monoclinic Cd3Hg3Se2Te2S2 (Cm) by DFT (r2SCAN) → average bond length from Te to its 4 closest atoms 2.814 Å, average bond length from S to its 4 closest atoms 2.588 Å
monoclinic ordered BeZnTe1.5Se0.5 (Pm) by DFT (r2SCAN) → average bond length from Te to its 4 closest atoms 2.533 Å, average bond length from Se to its 4 closest atoms 2.417 Å
monoclinic ordered Mg0.25Cd0.25Zn0.5Te (Cm) by DFT (r2SCAN) → average bond length from Te to its 4 closest atoms 2.735 Å
monoclinic Cu2CdSnS2Te2 (C2) by DFT (r2SCAN) → average bond length from Te to its 4 closest atoms 2.706 Å
InSbTe2Se (P21/m) by r²SCAN+D3(BJ) → average bond length from Te to its 4 closest atoms 3.049 Å